[HSE06 hybrid DFT] zirconium(IV) silicate (ZrSiO₄) in I4₁/amd, F-Al pair (FO–AlSi), charge -1, spin 1/2, about Cs symmetry, nucleus: F with 1 Al at 1.74 Å and 2 Zr at 2.25 to 2.36 Å, part of the defect, 2.25 Å from the atom with the most spin (remark: in a test radical the isotropic part was over 25% off the all-electron value): principal fluorine-19 hyperfine coupling closest to zero = 27.6 MHz, principal fluorine-19 hyperfine coupling of intermediate magnitude = -29.1 MHz, ¹⁹F hyperfine A-tensor eigenvalue with the largest absolute value = -30.6 MHz, core contribution to the ¹⁹F Fermi-contact hyperfine coupling = -9.20 MHz
[HSE06 hybrid DFT] HfZrO4 in Pc, F on O's site next to Ti on Hf's site, polar orthorhombic phase, Hf and Zr in alternate (001) planes, charge -1, spin 1, on the O site with 2 Hf and 1 Zr at a mean 2.11 Å, about C1 symmetry, nucleus: F with 1 Ti at 2.19 Å, 1 Hf at 2.23 Å, 1 Zr at 2.24 Å and 1 O at 2.47 Å, part of the defect, 2.19 Å from the atom with the most spin (remark: in a test radical the isotropic part was over 25% off the all-electron value): principal fluorine-19 hyperfine coupling closest to zero = 2.31 MHz, principal fluorine-19 hyperfine coupling of intermediate magnitude = -2.95 MHz, ¹⁹F hyperfine A-tensor eigenvalue with the largest absolute value = -9.70 MHz, core contribution to the ¹⁹F Fermi-contact hyperfine coupling = -2.31 MHz